{"compound": "Ti2MnPtC", "space_group": "P4/mmm, no. 123", "method": "DFT (r2SCAN)", "ε_2 at 0.5 eV excluding the intraband (Drude) term": 53, "ε_2 at 0.75 eV excluding the intraband (Drude) term": 42, "ε_2 at 1 eV excluding the intraband (Drude) term": 31, "ε_2 at 1.25 eV excluding the intraband (Drude) term": 20, "ε_2 at 1.5 eV excluding the intraband (Drude) term": 21, "ε_2 at 2 eV excluding the intraband (Drude) term": 16}
{"compound": "C24H26N6O4", "space_group": "P-1, no. 2", "method": "r2SCAN + spin-orbit coupling", "r²SCAN bandgap including SOC [eV]": 3.26}
{"compound": "VMo2CoP4", "space_group": "P-3m1, no. 164", "method": "DFT (r2SCAN)", "E_form [eV per atom]": -0.7}
{"compound": "W6PCl17", "space_group": "C2, no. 5", "method": "r2SCAN+U+rVV10 shifted to the HSE06 gap", "n_∞": 2.36, "high-frequency relative permittivity": 5.58, "index of refraction n for 589 nm light": 2.65, "optical anisotropy Δn in the long-wavelength limit": 0.393, "birefringence at a wavelength of 589 nm": 0.630, "threshold energy for direct absorption of 1 per micrometer [eV]": 1.51}
{"compound": "Ag3CuS2", "space_group": "P1, no. 1", "method": "DFT (r2SCAN)", "bulk modulus B_0 [GPa]": 39}
{"compound": "Fe2O3", "space_group": "Ia-3", "method": "DFT (r2SCAN)", "Curie–Weiss temperature [K]": -1100, "observed": "Fe2O3 (α (haematite), R-3c): Curie-Weiss temperature -3000 K (very approximate, Curie-Weiss law poorly obeyed)"}
{"compound": "AuZn2Sn4", "space_group": "R-3m, no. 166", "method": "DFT (r2SCAN)", "occupation n_5p per Sn atom": 2.8, "Sn 5p-band center vs. E_F (occupied states) [eV]": -3.31}
{"compound": "CsScVF6", "space_group": "Imma, no. 74", "method": "r2SCAN+U", "occupation n_2p per F atom": 5.7, "F 2p-band center vs. VBM (occupied states) [eV]": -6.92}
{"compound": "CsTl2AgI4", "space_group": "Cmcm, no. 63", "method": "r2SCAN+rVV10", "V_zz(Ag) [×10²¹ V/m²]": -0.41, "asymmetry parameter η of the Ag EFG tensor": 0.62}
{"compound": "KAgAmTe3", "space_group": "Cmcm, no. 63", "method": "r2SCAN+rVV10", "avg. Bader charge (K) [e]": 0.81, "avg. Bader charge (Ag) [e]": 0.01, "avg. Bader charge (Am) [e]": 1.47, "avg. Bader charge (Te) [e]": -0.76}
{"compound": "Sr2LaBiO6", "space_group": "P21/c, no. 14", "method": "DFT (r2SCAN)", "effective electron mass at 11° to the ab-plane normal [m0]": 0.56, "electron m* (∥ b) [m0]": 0.66, "conduction-band effective mass at 11° from the a axis [m0]": 0.75}
{"compound": "Fe2Ni8Al", "space_group": "C2/m, no. 12", "method": "r2SCAN + spin-orbit coupling", "spin-only magnetisation [T]": 0.99}